DFT results

r2SCAN+SOC gives Al₉WTi₂ (space group Fmmm) (remark: doubtful: it includes the strain energy of another functional's geometry) an alloy formation enthalpy from the I4/mmm parent compounds TiAl₃ and WAl₃ of -41.49 meV per atom.